Pca2₁ Hf0.5Zr0.5O2 with 6.25% Sn on the cation sites, (111)-oriented film at 0% biaxial strain, single Hf15Zr15Sn2O64 special quasirandom structure
functional: r2SCAN+rVV10
average bond length of Sn: 2.114 Å